Calculated properties

Ta4AlSi in I422 / MACE-MPA-0 (machine-learned potential) / bulk modulus: 223 GPa
rhombohedral Ca$_2$Mg$_2$Cu in No. 166 / DFT-PBEsol / bulk modulus: 33 GPa
Zr6CoRu3Sn6 in P-6 / PET-OMat-S (machine-learned potential) / bulk modulus: 116 GPa
monoclinic La$_2$AlSi in No. 11 / DFT-PBEsol / bulk modulus: 58 GPa
tetragonal Ti$_6$C$_2$O in No. 136 / MACE-MPA-0 (machine-learned potential) / bulk modulus: 208 GPa
rhombohedral Hf$_3$Ta$_3$Zr$_2$V in No. 146 / PET-OMat-S (machine-learned potential) / bulk modulus: 114 GPa
monoclinic Ru$_2$O$_5$ in No. 12 / DFT-PBEsol / bulk modulus: 132 GPa
orthorhombic Ba$_2$SnPbRh$_2$Ge$_4$ in No. 38 / DFT-PBEsol / bulk modulus: 81 GPa
orthorhombic Pt$_2$Co$_3$Cu$_3$ in No. 21 / DFT-r2SCAN / bulk modulus: 189 GPa
trigonal Ta$_2$Ti$_2$Cu$_3$ in No. 156 / EAM (force field) / bulk modulus: 120 GPa
tetragonal ordered Ti$_5$Zn$_4$Al$_{0.5}$Ga$_{0.5}$ in No. 139 / PET-OMat-S (machine-learned potential) / bulk modulus: 104 GPa
monoclinic Y$_2$GaSnGe in No. 8 / DFT-r2SCAN / bulk modulus: 73 GPa
tetragonal Ta$_3$W$_2$Mo in No. 123 / MACE-MPA-0 (machine-learned potential) / bulk modulus: 288 GPa
Rb2NaHgF6 in I4/m / PET-MAD-S 1.6 (machine-learned potential) / bulk modulus: 42 GPa
rubidium palladium platinum oxide Rb2PdPtO4 in Amm2 / SevenNet-l3i5 (machine-learned potential) / bulk modulus: 25 GPa
monoclinic ordered NaSbSe$_{1.5}$S$_{0.5}$ in No. 6 / PET-OMat-S (machine-learned potential) / bulk modulus: 33 GPa
tetragonal SrInN in No. 129 / PET-MAD-S 1.6 (machine-learned potential) / bulk modulus: 63 GPa
tetragonal Au$_3$Cu$_2$Ge in No. 123 / DFT-PBEsol / bulk modulus: 142 GPa
tetragonal Ru$_2$CoAl$_3$ in No. 139 / SevenNet-0 (machine-learned potential) / bulk modulus: 183 GPa
Li2Ba2PSb in P-6m2 / DFT-PBEsol / bulk modulus: 37 GPa
orthorhombic GaAl$_2$PAs$_2$ in No. 71 / PET-OMAD-S (machine-learned potential) / bulk modulus: 93 GPa
IrRh8 in I4/mmm / PET-OMAD-S (machine-learned potential) / bulk modulus: 285 GPa
monoclinic PtNi$_2$Ag$_3$O$_6$ in No. 12 / DFT-PBEsol / bulk modulus: 158 GPa
Pd3Au2Mg in Cmmm / PET-OMat-S (machine-learned potential) / bulk modulus: 128 GPa